Calculated properties

trigonal Zr$_{2}$NbN$_{3}$ [#164] | rSCAN | DOS within ~0.2 eV of E$_{F}$: 0.360 states/eV per atom